DFT-r2SCAN predicts that an In atom (neighbours O at 2.05, 2.15, 2.21, 2.23 and 2.56 Å; nearest metal Zn at 3.14 Å; 1.99 Å from the defect) with the most spin in its sphere at an O vacancy (charge +1; the missing O was bonded to 2 In and 1 Zn; nearest metals Zn at 1.9 Å, In at 2.0 Å, In at 2.0 Å, Ga at 3.3 Å and Zn at 3.6 Å) in amorphous phase of InGaZnO<sub>4</sub> (3 K/ps quench) (remark: a learned potential made the glass; this form is never the stable one in HSE06) has a spin-up minus spin-down s-electron count in the atomic PAW sphere of 0.047 electrons, an on-site p spin magnetisation within the PAW radius of 0.033 electrons and a spin-up minus spin-down d occupation in the atom's PAW sphere of 0.007 electrons.